First-principles data

crystal, symmetry, method, remark, result
BaZrGeO5, C2/c, r2SCAN meta-GGA, elastically unstable, single-crystal elastic constant C44 -13.7 GPa; single-crystal elastic constant C55 73.1 GPa; single-crystal elastic constant C66 44.0 GPa; single-crystal elastic constant C15 47.1 GPa; single-crystal elastic constant C25 5.9 GPa; single-crystal elastic constant C35 -20.2 GPa
CaLa2InC, P4/mmm, r2SCAN meta-GGA, -, Fermi-level density of states 1.02 per eV per atom
Sc8RhPd2, C2/m, r2SCAN meta-GGA, -, unscreened Drude plasma energy 1.71 eV; lowest unscreened intraband plasma energy over electric-field directions 1.44 eV; energy of the lowest plasmon mode 12.57 eV; plasmonic quality factor −ε1/ε2 at 633 nm 0.05; solar energy absorption of an opaque layer 48 %; visible light transmittance of a 10 nm film 33 %
Ba2NpO3N, Immm, r2SCAN meta-GGA, -, formation energy -2.73 eV atom⁻¹
TiTaV2O6, P1, r2SCAN+U, -, electron effective mass 4.00 m0
Ti4GaP, P4/mcc, r2SCAN meta-GGA, -, shortest Ga–Ga distance 2.49 angstrom; shortest P–P distance 2.49 angstrom; Ti–P nearest-neighbor distance 2.57 angstrom
Sc4Bi2SbSe, P2/m, r2SCAN+rVV10, -, total DOS at the Fermi energy calculated with SOC 0.35 per eV per atom
CaCrP4O12, C2/c, r2SCAN+U shifted to the HSE06 gap, -, optical absorption edge at 1 μm⁻¹ (direct transitions only) 4.07 eV; calculated offset of the absorption onset above the band gap 0.04 eV; optical absorption edge at 10 μm⁻¹ (direct transitions only) 8.29 eV; direct optical absorption coefficient α at λ = 589 nm 0.00 per μm; η_max of an ideal 0.5 μm thick solar cell (direct transitions only) 0.0 %
BaYSn, P4/nmm, r2SCAN meta-GGA, -, Vzz(Ba) -1.01 ×10²¹ V/m²; η of the EFG at Ba 0.00; modulus of the barium nuclear quadrupole coupling e²Qq/h 5.74 MHz; max. NQR freq. (Ba) 2.87 MHz; Vzz(Y) 0.60 ×10²¹ V/m²; η of the EFG at Y 0.00
MnPd3O8, R-3m, r2SCAN meta-GGA, -, electron effective mass 1.50 m0
Tl2TeSe4, C2/m, HSE06 hybrid DFT, -, calculated direct band gap 0.95 eV; calculated Eg (with SOC) 0.76 eV; calculated direct band gap with SOC 0.90 eV
ordered Cd0.25Zn0.75Se, P-43m, r2SCAN with spin–orbit coupling, -, ΔSO 0.37 eV; spin-orbit-induced spin splitting in the valence band 0.00 meV; CB spin splitting 0.00 meV
La2NiRh2, Immm, r2SCAN meta-GGA, -, V/N 20.7 A^3/atom
CaPtCuGe2, I-4m2, r2SCAN meta-GGA, -, "n(Ge 4p) per atom summed over filled states 3.3; germanium 4p band centre (filled states only, Fermi level at zero) -3.54 eV"
ThHf2N4, Cmcm, HSE06 hybrid DFT, -, calculated direct band gap 0.91 eV; calculated Eg (with SOC) 0.42 eV; calculated direct band gap with SOC 0.90 eV
Ba3CdRuO6, R-3c, r2SCAN meta-GGA, -, V/N 16.1 A^3/atom
SrY3Ag4, P4/mmm, r2SCAN meta-GGA, -, Sr 4d PDOS at EF (states/eV/Sr atom) 0.58; Y 4d PDOS at EF (states/eV/Y atom) 0.98; Ag 4d PDOS at EF (states/eV/Ag atom) 0.058
C7H5NOS, P-1, r2SCAN+rVV10, -, n(N 2p) per atom summed over filled states 3.7; normalized first moment of the occupied N 2p projected density of states about the VBM -5.77 eV; n(S 3p) per atom summed over filled states 3.6; normalized first moment of the occupied S 3p projected density of states about the VBM -3.87 eV
Ta4AuAlC2, P-6m2, r2SCAN meta-GGA, -, volume-normalized absorption cross section of a small nanosphere in water (400–700 nm) 13 μm²/μm³; volume-normalized absorption cross section of a small nanosphere in water (700–1350 nm) 4.5 μm²/μm³
CsLiMnTe2, I-4m2, r2SCAN+rVV10, -, largest on-site spin moment (sphere-integrated) 4.32 μB
Mg8Pd2Ga, Cm, r2SCAN meta-GGA, -, V/N 19.2 A^3/atom
LaEuH5, I4_1md, r2SCAN meta-GGA, -, "n(La 5d) per atom summed over filled states 1.8; lanthanum 5d band centre (filled states only, Fermi level at zero) -3.96 eV; n(La 4f) per atom summed over filled states 0.2; lanthanum 4f band centre (filled states only, Fermi level at zero) -3.08 eV; n(Eu 5d) per atom summed over filled states 1.4; europium 5d band centre (filled states only, Fermi level at zero) -3.88 eV"
C12H15NO5, P2_1, r2SCAN+rVV10, -, H–O nearest-neighbor distance 0.98 angstrom; C–H nearest-neighbor distance 1.07 angstrom; C–O nearest-neighbor distance 1.24 angstrom; C–N nearest-neighbor distance 1.35 angstrom
PdAuZnAl, F-43m, r2SCAN meta-GGA, -, real dielectric function ε1(633 nm) -10; imaginary part of the dielectric constant at a wavelength of 633 nm 1.4